Calculated properties

Within transition-state theory on rev-vdW-DF2//r²SCAN+rVV10, the reaction SiH2Br2(g) → SiH2Br* + Br* (dissociative adsorption; the two halves go to the two atoms of one dimer) at whichever two nearby dimer atoms give the lowest path (bare Si and bare Si) on 2×1 reconstruction of the clean Si(001) surface (2.36 nm² cell) (remark: r2SCAN+rVV10 missed its lab check on barriers) is found to have a log10 of the rate coefficient in s⁻¹ for crossing the barrier out of the adsorbed state at 800 °C of 11.8 and a log10 of the rate coefficient in s⁻¹ for crossing the barrier out of the adsorbed state at 1000 °C of 11.9.

The reaction O-AlMe2* + N2H4 → O-AlMe(NHNH2)* + CH4 (co-reactant's ligand exchange; following O-H* + AlMe3 → O-AlMe2* + CH4; the grafted Al is bonded to one O and one OH of the surface) on low-cristobalite SiO2(101) with 4.9 single silanol groups per square nanometre (1.63 nm² cell) was studied in transition-state theory on ωB97M-V//r²SCAN+rVV10 (remark: r2SCAN+rVV10 missed its lab check on barriers), where its log10 of the rate coefficient in s⁻¹ for crossing the barrier out of the adsorbed state at 100 °C equals -1.0, its log10 of the rate coefficient in s⁻¹ for crossing the barrier out of the adsorbed state at 200 °C equals 1.7, its log10 of the rate coefficient in s⁻¹ for crossing the barrier out of the adsorbed state at 300 °C equals 3.5 and its log10 of the rate coefficient in s⁻¹ for crossing the barrier out of the adsorbed state at 400 °C equals 4.7.